Relaxed structures from a DFT study of Al on Si's site next to B on Si's site in SiC (F-43m)

They can include metastable forms and reference structures, such as a clean host or a free molecule. Learned potentials proposed many of the starting structures, and made any amorphous part.

A periodic cell (AlBC128Si126), relaxed in DD-r2SCAN (15.3% exact exchange):
256
Lattice="-8.6887 8.6887 8.6887 8.6887 -8.6887 8.6887 8.6887 8.6887 -8.6887" pbc="T T T"
Si 8.685 6.519 -6.517
Si 6.52 8.693 -6.514
C 7.6 5.431 -5.43
Si 4.342 4.345 -4.343
Si 8.684 4.345 -4.345
Si 6.512 6.521 -4.345
Si 4.337 8.683 -4.329
C 3.255 3.257 -3.255
C 5.427 5.431 -3.257
C 9.77 5.432 -3.26
C 7.596 7.608 -3.259
C 3.345 12.016 -3.313
C 5.367 9.732 -3.211
Si 13.031 2.172 -2.173
Si 2.166 4.344 -2.167
Si 6.512 4.343 -2.174
Si 10.855 4.344 -2.178
Si 4.338 6.515 -2.169
Si 8.682 6.521 -2.178
Si 2.174 8.692 -2.171
Si 6.499 8.69 -2.171
Si 4.349 10.857 -2.166
Si 2.212 13.033 -2.186
C 1.078 3.259 -1.077
C 5.429 3.257 -1.086
C 9.767 3.255 -1.094
C 3.254 5.428 -1.083
C 7.6 5.432 -1.087
C 1.085 7.605 -1.086
C 5.427 7.594 -1.076
C 3.246 9.783 -1.077
C 1.102 11.952 -1.098
Si -0.002 0.001 0.005
Si 13.03 0.011 0.013
Si 2.172 2.171 0
Si 6.512 2.167 -0.002
Si 10.851 2.162 -0.015
Si -0.012 4.346 0.013
Si 4.342 4.343 0.002
Si 8.679 4.334 -0.01
Si 2.169 6.516 0.002
Si 6.512 6.513 0.003
Si 0.002 8.692 0
Si 4.342 8.69 0.001
Si 2.169 10.863 0.004
Si 0.008 13.034 -0.006
C 3.257 -1.086 1.088
C 7.599 -1.084 1.09
C 11.945 -1.084 1.089
C 1.091 1.091 1.079
C 5.428 1.081 1.083
C 9.772 1.084 1.084
C 14.108 1.112 1.111
C 3.257 3.258 1.087
C 7.601 3.255 1.086
C 11.93 3.257 1.061
C 1.083 5.431 1.089
C 5.43 5.427 1.089
C 9.768 5.436 1.076
C -1.086 7.604 1.084
C 3.255 7.603 1.088
C 7.602 7.602 1.087
C 1.082 9.777 1.09
C 5.43 9.773 1.09
C -1.082 11.948 1.083
C 3.257 11.947 1.092
C 1.085 14.119 1.088
Si 10.846 4.305 2.147
Si 4.343 -2.172 2.175
Si 8.687 -2.17 2.174
Si 13.033 -2.169 2.175
Si 2.168 0.002 2.171
Si 6.515 0.001 2.174
Si 10.859 0 2.175
Si -0.006 2.168 2.175
Si 4.341 2.17 2.171
Si 8.688 2.167 2.172
Si 13 2.2 2.203
Si 2.168 4.343 2.175
Si 6.514 4.342 2.173
Si -2.201 4.376 2.203
Si -0.001 6.517 2.175
Si 4.343 6.516 2.173
Si 8.684 6.513 2.172
Si -2.168 8.688 2.172
Si 2.169 8.689 2.174
Si 6.515 8.687 2.174
Si -0.002 10.861 2.174
Si 4.343 10.86 2.175
Si -2.172 13.035 2.171
Si 2.171 13.033 2.175
C -1.062 1.061 3.207
C 3.258 -3.259 3.261
C 7.602 -3.258 3.261
C 11.945 -3.259 3.259
C 1.087 -1.088 3.258
C 5.43 -1.084 3.261
C 9.774 -1.085 3.259
C 14.115 -1.084 3.26
C 3.256 1.088 3.259
C 7.603 1.088 3.26
C 11.941 1.083 3.262
C 1.083 3.261 3.26
C 5.429 3.258 3.259
C 9.778 3.256 3.259
C -1.084 5.435 3.262
C 3.258 5.432 3.259
C 7.604 5.429 3.26
C -3.258 7.598 3.259
C 1.084 7.603 3.259
C 5.431 7.602 3.26
C -1.09 9.773 3.26
C 3.257 9.774 3.261
C -3.259 11.947 3.259
C 1.083 11.946 3.261
Si 4.344 -4.345 4.345
Si 8.687 -4.346 4.346
Si 2.169 -2.17 4.343
Si 6.519 -2.168 4.344
Si 10.856 -2.177 4.347
Si -0.011 0.01 4.333
Si 4.342 0.003 4.343
Si 8.7 0.011 4.345
Si 2.166 2.175 4.344
Si 6.517 2.174 4.344
Si 10.903 2.2 4.347
Si 4.342 4.346 4.345
Si 8.691 4.344 4.344
Si -2.201 6.474 4.347
Si 2.175 6.52 4.347
Si 6.515 6.517 4.347
Si -4.345 8.685 4.344
Si -0.012 8.676 4.345
Si 4.345 8.689 4.346
Si -2.176 10.859 4.344
Si 2.167 10.857 4.344
Al -2.179 2.177 4.379
Si 0.004 4.35 4.36
B -4.162 4.161 4.557
C 7.601 -5.433 5.432
C 5.431 -3.256 5.43
C 9.77 -3.263 5.431
C 3.255 -1.083 5.429
C 7.609 -1.079 5.429
C 11.932 -1.099 5.432
C 1.08 1.091 5.429
C 5.43 1.09 5.429
C 9.794 1.106 5.428
C 3.257 3.26 5.432
C 7.605 3.26 5.429
C -3.329 5.342 5.376
C 1.097 5.444 5.432
C 5.43 5.432 5.433
C 9.78 5.425 5.435
C -5.426 7.596 5.435
C -1.107 7.582 5.428
C 3.262 7.606 5.431
C 7.603 7.601 5.436
C -3.261 9.771 5.429
C 1.078 9.767 5.429
C 5.431 9.775 5.432
C -1.091 11.946 5.429
C 3.255 11.945 5.43
C -1.045 3.32 5.477
Si 8.684 -6.516 6.524
Si 6.516 -4.343 6.516
Si 4.343 -2.167 6.511
Si 8.691 -2.171 6.515
Si 2.167 0.005 6.511
Si 6.522 0.007 6.511
Si -0.002 2.188 6.518
Si 4.344 2.176 6.515
Si 8.699 2.178 6.514
Si -2.17 4.339 6.523
Si 2.172 4.349 6.519
Si 6.517 4.344 6.516
Si -4.345 6.475 6.502
Si -0.005 6.513 6.518
Si 4.344 6.521 6.522
Si 8.689 6.514 6.523
Si -6.515 8.687 6.523
Si -2.179 8.677 6.514
Si 2.169 8.685 6.515
Si 6.515 8.692 6.524
Si -4.345 10.859 6.516
Si -0.009 10.854 6.511
C 7.596 -7.598 7.612
C 5.427 -5.428 7.601
C 3.254 -3.256 7.596
C 7.604 -3.257 7.599
C 1.082 -1.084 7.6
C 5.432 -1.08 7.595
C -1.09 1.089 7.601
C 3.256 1.088 7.601
C 7.607 1.091 7.6
C -3.257 3.256 7.613
C 1.093 3.261 7.613
C 5.431 3.259 7.603
C -5.43 5.429 7.613
C -1.095 5.442 7.612
C 3.26 5.433 7.606
C 7.602 5.427 7.601
C -7.603 7.601 7.605
C -3.264 7.585 7.59
C 1.083 7.602 7.603
C 5.429 7.61 7.611
C -5.428 9.774 7.601
C -1.092 9.769 7.6
C 3.256 9.772 7.599
Si 6.507 -6.508 8.702
Si 4.34 -4.341 8.677
Si 2.17 -2.172 8.678
Si 6.526 -2.163 8.673
Si -0.004 0.003 8.685
Si 4.353 0.008 8.679
Si -2.172 2.171 8.692
Si 2.174 2.176 8.691
Si 6.52 2.175 8.687
Si -4.343 4.341 8.695
Si -0.003 4.346 8.689
Si 4.345 4.346 8.69
Si -6.516 6.515 8.693
Si -2.176 6.518 8.693
Si 2.171 6.518 8.69
Si 6.516 6.515 8.689
Si -4.346 8.679 8.683
Si -0.005 8.686 8.688
C 5.431 -3.243 9.749
C 7.575 -5.42 9.799
C 3.251 -1.08 9.765
C 1.086 1.085 9.775
C 5.432 1.086 9.775
C -1.086 3.258 9.779
C 3.26 3.258 9.778
C -3.259 5.431 9.78
C 1.084 5.432 9.777
C 5.429 5.43 9.776
C 7.596 7.597 9.767
Si 4.382 -2.158 10.836
Si 2.174 0.004 10.861
Si 0 2.173 10.863
Si 4.346 2.173 10.862
Si -2.172 4.345 10.863
Si 2.171 4.345 10.862
C 3.175 -3.176 11.826
C 1.092 -1.093 11.941
C -1.082 1.081 11.948
C 3.258 1.084 11.948
C -3.257 3.256 11.949
C 1.086 3.257 11.949
C 5.215 -5.216 11.968
Si -0.001 0 13.045
Si -2.172 2.171 13.036
Si 2.171 2.172 13.036
Si 2.172 -2.173 13.071
C 1.086 1.084 14.124

A periodic cell (AlBC128Si126, charge -1, net moment 1 μB), relaxed in DD-r2SCAN (15.3% exact exchange):
256
Lattice="-8.6887 8.6887 8.6887 8.6887 -8.6887 8.6887 8.6887 8.6887 -8.6887" pbc="T T T"
Si 6.523 8.69 -6.516
C 7.601 5.431 -5.43
Si 4.342 4.346 -4.343
Si 8.686 4.346 -4.345
Si 6.513 6.522 -4.345
Si 4.336 8.687 -4.331
C 3.255 3.258 -3.257
C 7.6 3.259 -3.258
C 11.944 3.257 -3.258
C 5.429 5.431 -3.257
C 9.772 5.432 -3.258
C 7.597 7.608 -3.259
C 3.325 12.016 -3.319
C 5.366 9.735 -3.217
Si 13.032 2.172 -2.171
Si 6.516 4.346 -2.17
Si 10.857 4.345 -2.172
Si 4.339 6.517 -2.17
Si 8.684 6.522 -2.174
Si 2.173 8.695 -2.172
Si 6.497 8.695 -2.175
Si 4.335 10.881 -2.195
Si 2.206 13.029 -2.201
C 11.945 1.086 -1.086
C 1.08 3.258 -1.081
C 5.429 3.258 -1.086
C 9.771 3.258 -1.088
C 3.255 5.428 -1.084
C 7.604 5.431 -1.083
C 5.427 7.595 -1.078
C 3.247 9.787 -1.084
C 1.097 11.951 -1.097
Si 0 -0.002 0.001
Si 8.685 0 0.001
Si 13.031 0.008 0.01
Si 2.174 2.17 -0.003
Si 6.515 2.171 0
Si 10.855 2.17 -0.003
Si -0.009 4.345 0.01
Si 4.343 4.344 0.002
Si 8.693 4.345 0.006
Si 2.169 6.518 0.001
Si 6.515 6.516 0.003
Si -0.001 8.691 0.001
Si 4.34 8.696 -0.006
Si 2.169 10.863 -0.002
Si 0.007 13.032 -0.009
C 7.599 -1.084 1.089
C 11.944 -1.085 1.088
C 1.094 1.089 1.076
C 5.428 1.083 1.083
C 9.772 1.085 1.086
C 14.113 1.101 1.103
C -1.102 3.263 1.103
C 3.257 3.258 1.086
C 7.602 3.258 1.087
C 11.935 3.26 1.075
C 1.083 5.432 1.088
C 5.43 5.429 1.089
C 9.784 5.428 1.096
C -1.087 7.604 1.086
C 3.256 7.605 1.086
C 7.604 7.601 1.088
C 1.082 9.777 1.089
C 5.43 9.775 1.086
C -1.084 11.948 1.083
C 3.257 11.948 1.088
C 1.086 14.118 1.085
Si 8.686 -2.17 2.172
Si 13.033 -2.169 2.175
Si 2.17 0 2.169
Si 6.516 0.002 2.173
Si 10.859 0.002 2.177
Si -0.003 2.164 2.173
Si 4.342 2.17 2.171
Si 8.693 2.175 2.176
Si 13.01 2.189 2.195
Si 2.168 4.343 2.175
Si 6.516 4.344 2.174
Si 10.886 4.343 2.199
Si -2.19 4.366 2.195
Si -0.004 6.517 2.177
Si 4.343 6.518 2.171
Si 8.694 6.514 2.175
Si -2.177 8.684 2.176
Si 2.169 8.69 2.172
Si 6.516 8.688 2.17
Si -0.003 10.86 2.173
Si 4.343 10.861 2.17
Si -2.172 13.034 2.171
Si 2.172 13.033 2.171
Si -0.001 15.206 2.169
C -1.059 1.058 3.205
C 3.258 -3.26 3.26
C 7.601 -3.258 3.259
C 11.944 -3.259 3.258
C 1.089 -1.09 3.257
C 5.429 -1.085 3.259
C 9.772 -1.086 3.259
C 14.115 -1.085 3.259
C 3.256 1.087 3.258
C 7.602 1.088 3.259
C 11.94 1.082 3.261
C 1.084 3.261 3.259
C 5.429 3.257 3.259
C 9.776 3.258 3.259
C -1.084 5.436 3.261
C 3.258 5.432 3.258
C 7.602 5.43 3.26
C -3.26 7.6 3.259
C 1.085 7.604 3.259
C 5.43 7.603 3.258
C -1.09 9.774 3.259
C 3.257 9.775 3.259
C -3.259 11.947 3.259
C 1.084 11.947 3.259
Si 4.344 -4.345 4.344
Si 8.685 -4.346 4.345
Si 2.17 -2.172 4.343
Si 6.517 -2.169 4.345
Si 10.855 -2.176 4.346
Si -0.01 0.009 4.332
Si 4.341 0.001 4.344
Si 8.697 0.01 4.346
Si 2.166 2.174 4.344
Si 6.517 2.173 4.345
Si 4.342 4.345 4.345
Si 8.695 4.345 4.345
Si 2.174 6.521 4.346
Si 6.517 6.517 4.345
Si -4.346 8.681 4.345
Si -0.011 8.679 4.346
Si 4.345 8.691 4.345
Si -2.175 10.859 4.345
Si 2.168 10.859 4.345
Al -2.18 2.178 4.372
Si 10.895 2.208 4.351
B -4.323 4.322 4.397
Si 0.001 4.352 4.357
Si -2.209 6.481 4.351
C 7.6 -5.432 5.432
C 5.43 -3.257 5.431
C 9.769 -3.263 5.431
C 3.256 -1.085 5.431
C 7.606 -1.081 5.43
C 11.932 -1.099 5.431
C 1.08 1.09 5.429
C 5.429 1.087 5.43
C 9.788 1.1 5.428
C 3.257 3.259 5.432
C 7.602 3.259 5.429
C -3.328 5.363 5.37
C 1.097 5.444 5.431
C 5.429 5.432 5.432
C 9.776 5.429 5.432
C -5.43 7.6 5.432
C -1.102 7.588 5.428
C 3.261 7.607 5.431
C 7.603 7.602 5.433
C -3.26 9.774 5.429
C 1.08 9.771 5.43
C 5.431 9.776 5.432
C -1.048 3.322 5.471
Si 8.686 -6.518 6.52
Si 6.515 -4.344 6.518
Si 10.856 -4.345 6.52
Si 4.342 -2.17 6.516
Si 8.688 -2.171 6.517
Si 2.165 0.003 6.515
Si 6.517 0.004 6.516
Si -0.007 2.19 6.513
Si 4.341 2.172 6.518
Si 8.697 2.176 6.514
Si 2.17 4.348 6.518
Si 6.517 4.343 6.515
Si -2.194 4.352 6.494
Si -4.341 6.481 6.487
Si -0.008 6.514 6.517
Si 4.344 6.52 6.52
Si 8.694 6.512 6.515
Si -6.513 8.683 6.515
Si -2.178 8.679 6.514
Si 2.17 8.688 6.517
Si 6.517 8.69 6.52
Si -4.344 10.859 6.515
Si -0.005 10.859 6.516
C 7.599 -7.6 7.609
C 5.428 -5.429 7.603
C 3.256 -3.257 7.601
C 7.601 -3.257 7.603
C 1.085 -1.086 7.604
C 5.43 -1.083 7.6
C 9.773 -1.084 7.603
C -1.09 1.089 7.599
C 3.257 1.083 7.606
C 7.604 1.089 7.601
C -3.26 3.259 7.603
C 1.092 3.26 7.611
C 5.429 3.258 7.603
C -5.431 5.43 7.604
C -1.099 5.44 7.604
C 3.259 5.433 7.605
C 7.602 5.427 7.599
C -7.603 7.601 7.602
C -3.263 7.59 7.591
C 1.083 7.604 7.603
C 5.429 7.607 7.608
C -5.429 9.774 7.599
C -1.09 9.772 7.601
Si 6.51 -6.512 8.7
Si 4.342 -4.343 8.69
Si 2.172 -2.173 8.694
Si 6.517 -2.168 8.686
Si -0.004 0.003 8.685
Si 4.343 -0.005 8.695
Si -2.177 2.176 8.681
Si 2.172 2.173 8.692
Si 6.517 2.172 8.688
Si -4.344 4.343 8.682
Si -0.009 4.348 8.682
Si 4.343 4.345 8.69
Si -6.514 6.512 8.684
Si -2.176 6.518 8.687
Si 2.17 6.518 8.69
Si 6.518 6.513 8.686
Si -4.345 8.68 8.68
C 5.427 -3.247 9.764
C 3.26 -1.096 9.784
C 1.086 1.083 9.776
C 5.43 1.085 9.776
C -1.088 3.258 9.775
C 3.259 3.258 9.777
C -3.26 5.43 9.776
C 1.082 5.432 9.774
C 5.429 5.43 9.775
C -5.431 7.601 9.773
C 7.599 7.594 9.765
Si 4.344 -2.198 10.888
Si 2.173 -0.007 10.864
Si -0.001 2.171 10.859
Si 4.344 2.171 10.863
Si -2.174 4.344 10.859
Si 2.169 4.345 10.86
Si -4.345 6.516 10.86
C 5.241 -5.243 11.945
C -1.083 1.081 11.948
C 3.257 1.085 11.948
C -3.258 3.256 11.948
C 1.084 3.257 11.947
C 3.308 -3.309 11.988
C 1.099 -1.1 11.951
Si 2.202 -2.203 13.039
Si 0.007 -0.008 13.035
Si -2.171 2.17 13.033
Si 2.171 2.171 13.034
C 1.085 1.085 14.121

A periodic cell (AlBC128Si126, charge -2), relaxed in DD-r2SCAN (15.3% exact exchange):
256
Lattice="-8.6887 8.6887 8.6887 8.6887 -8.6887 8.6887 8.6887 8.6887 -8.6887" pbc="T T T"
C 9.758 7.599 -5.447
C 7.598 9.759 -5.447
Si 6.512 6.513 -4.354
Si 10.845 6.521 -4.36
Si 8.683 8.685 -4.361
Si 6.519 10.846 -4.36
Si 13.027 4.345 -4.346
C 7.602 3.254 -3.254
C 11.944 3.257 -3.258
C 5.427 5.428 -3.256
C 9.772 5.429 -3.259
C 3.253 7.603 -3.254
C 7.6 7.601 -3.26
C 5.428 9.773 -3.259
Si 4.337 2.169 -2.17
Si 6.514 4.343 -2.173
Si 10.858 4.345 -2.175
Si 4.342 6.515 -2.173
Si 8.686 6.517 -2.177
Si 6.516 8.687 -2.177
Si 4.343 10.859 -2.175
C 3.256 1.085 -1.087
C 7.601 1.085 -1.085
C 5.429 3.258 -1.086
C 9.777 3.254 -1.085
C 14.105 3.27 -1.086
C 3.257 5.43 -1.086
C 7.602 5.43 -1.086
C 11.94 5.434 -1.086
C 1.084 7.602 -1.085
C 5.428 7.603 -1.086
C 3.253 9.778 -1.085
C 5.433 11.942 -1.086
C 3.269 14.106 -1.086
Si 4.334 -0.001 0.001
Si 8.689 -0.001 0
Si 2.162 2.163 0.016
Si 6.513 2.172 0.001
Si 10.87 2.162 -0.001
Si 15.204 2.163 -0.015
Si -0.002 4.336 0.001
Si 4.345 4.346 0.003
Si 8.689 4.342 0
Si 13.028 4.345 -0.002
Si 2.17 6.514 0.001
Si 6.517 6.518 0.001
Si 10.857 6.518 0
Si -0.002 8.691 0
Si 4.341 8.69 0
Si 2.161 10.872 -0.001
Si 6.517 10.858 0
Si 4.344 13.029 -0.002
Si 2.162 15.206 -0.015
C 3.256 -1.087 1.086
C 7.601 -1.085 1.086
C 11.947 -1.087 1.087
C 1.126 1.127 1.131
C 5.429 1.087 1.087
C 9.774 1.084 1.086
C 14.118 1.083 1.086
C 3.267 3.268 1.087
C 7.601 3.258 1.087
C 11.945 3.257 1.087
C 1.086 5.43 1.087
C 5.433 5.434 1.086
C 9.773 5.43 1.087
C -1.086 7.602 1.086
C 3.257 7.602 1.087
C 7.603 7.604 1.087
C 1.083 9.776 1.086
C 5.429 9.774 1.087
C -1.089 11.948 1.087
C 3.256 11.947 1.087
C 1.082 14.119 1.086
Si 15.209 -0.058 2.131
Si -0.059 15.211 2.131
Si 4.336 -2.169 2.169
Si 8.689 -2.171 2.17
Si 2.161 0.013 2.167
Si 6.513 0.002 2.174
Si 10.868 -0.005 2.168
Si 0.012 2.162 2.167
Si 4.341 2.174 2.177
Si 8.689 2.171 2.172
Si 13.04 2.161 2.165
Si -2.17 4.337 2.169
Si 2.173 4.343 2.177
Si 6.516 4.347 2.176
Si 10.86 4.341 2.173
Si 0.001 6.514 2.174
Si 4.345 6.518 2.176
Si 8.687 6.516 2.178
Si 2.169 8.69 2.173
Si 6.515 8.688 2.178
Si -0.006 10.869 2.168
Si 4.339 10.861 2.173
Si 2.16 13.041 2.165
C 7.601 -3.255 3.255
C 5.429 -1.086 3.259
C 9.774 -1.085 3.258
C 14.104 -1.088 3.269
C 3.267 1.085 3.269
C 7.6 1.089 3.262
C 11.945 1.086 3.259
C 1.084 3.268 3.269
C 5.431 3.261 3.262
C 9.771 3.256 3.257
C 14.118 3.255 3.256
C -1.087 5.43 3.259
C 3.26 5.432 3.262
C 7.601 5.431 3.26
C 11.943 5.428 3.26
C -3.256 7.603 3.255
C 1.088 7.602 3.262
C 5.43 7.602 3.26
C 9.773 7.602 3.261
C -1.087 9.775 3.258
C 3.254 9.772 3.257
C 7.601 9.774 3.261
C 1.084 11.946 3.259
C 5.427 11.945 3.26
C -1.089 14.105 3.269
C 3.254 14.119 3.256
Si 6.514 -2.172 4.343
Si 10.867 -2.174 4.337
Si 4.344 0.004 4.347
Si 8.689 0.001 4.345
Si 13.032 -0.007 4.341
Si 2.173 2.174 4.344
Si 10.86 2.171 4.343
Si 0.002 4.346 4.347
Si 13.032 4.34 4.343
Si -2.173 6.515 4.343
Si 0 8.69 4.345
Si -2.176 10.868 4.338
Si 2.17 10.862 4.343
Si -0.008 13.033 4.341
Si 6.517 2.182 4.356
Si 8.686 4.344 4.351
Si 4.349 4.351 4.355
Si 2.181 6.518 4.356
Si 6.519 6.52 4.359
Si 10.852 6.513 4.355
Si 4.343 8.687 4.351
Si 8.683 8.684 4.359
Si 6.512 10.854 4.355
C 7.601 -5.419 5.419
C 11.946 -5.43 5.429
C 5.426 -3.256 5.428
C 9.777 -3.258 5.427
C 3.252 -1.087 5.426
C 7.602 -1.086 5.431
C 1.083 1.084 5.427
C 5.432 1.087 5.436
C 9.771 1.088 5.433
C -1.088 3.253 5.426
C 3.259 3.26 5.434
C 7.597 3.27 5.444
C 11.945 3.257 5.431
C -3.257 5.427 5.428
C 1.085 5.433 5.436
C 5.431 5.432 5.435
C 9.761 5.422 5.432
C -5.42 7.602 5.419
C -1.087 7.603 5.431
C 3.269 7.598 5.444
C 7.601 7.602 5.435
C -3.259 9.778 5.427
C 1.087 9.772 5.433
C 5.421 9.763 5.432
Si 10.856 -4.35 6.519
Si 6.512 -4.347 6.515
Si 4.338 -2.171 6.513
Si 8.689 -2.175 6.515
Si 2.169 0.002 6.513
Si 6.517 0.002 6.519
Si 10.857 0.001 6.517
Si 0.001 2.171 6.513
Si 4.349 2.18 6.522
Si 8.685 2.183 6.521
Si -2.172 4.339 6.513
Si 2.179 4.35 6.522
Si 10.853 4.347 6.518
Si -4.349 6.513 6.515
Si 0.001 6.518 6.519
Si -2.176 8.69 6.515
Si 2.182 8.686 6.521
Si 0 10.858 6.517
Si 4.346 10.854 6.518
Si 6.524 4.385 6.557
Si 4.384 6.525 6.557
Si 8.667 6.513 6.557
Si 6.512 8.668 6.557
C 7.551 -7.552 7.553
C 9.773 -5.432 7.602
C 7.601 -3.259 7.602
C 1.083 -1.085 7.602
C 5.428 -1.087 7.602
C -1.086 1.085 7.602
C 3.257 1.086 7.602
C 7.602 1.087 7.605
C 1.085 3.258 7.602
C 5.429 3.26 7.604
C 9.761 3.27 7.607
C -1.088 5.429 7.602
C 3.259 5.43 7.604
C -7.553 7.552 7.553
C -3.26 7.602 7.602
C 1.086 7.603 7.605
C 3.269 9.763 7.607
C 7.536 5.496 7.671
C 5.494 7.537 7.671
Si 6.515 -2.175 8.688
Si 0 0.002 8.689
Si 4.343 0.002 8.689
Si 2.178 2.179 8.69
Si 6.515 2.182 8.69
Si 0.001 4.344 8.689
Si 4.374 4.375 8.697
Si 8.651 4.386 8.685
Si -2.176 6.516 8.688
Si 2.181 6.517 8.69
B 6.511 6.512 8.715
Al 8.648 8.65 8.697
Si 4.385 8.653 8.684
C 5.48 5.481 9.713
C 7.601 -5.432 9.774
C 5.428 -3.258 9.776
C 3.256 -1.086 9.776
C 1.087 1.088 9.775
C 5.429 1.086 9.774
C -1.087 3.257 9.776
C 3.265 3.266 9.771
C -3.259 5.429 9.776
C 1.085 5.431 9.774
C 7.475 7.476 9.752
Si 6.507 4.379 10.829
Si 4.378 6.508 10.829
Si 4.342 -2.174 10.863
Si 2.17 0 10.865
Si 6.516 0.002 10.859
Si -0.001 2.171 10.865
Si 4.344 2.179 10.859
Si -2.175 4.343 10.863
Si 2.178 4.345 10.859
C 3.258 1.088 11.946
C 1.087 3.259 11.946
C 5.43 3.267 11.937
C 3.266 5.431 11.937
Si 4.345 -0.001 13.03
Si 2.167 2.168 13.038
Si -0.002 4.346 13.03
Si 4.344 4.345 13.027
C 1.085 1.086 14.121
Si 2.164 -0.02 15.21
Si -0.021 2.165 15.21
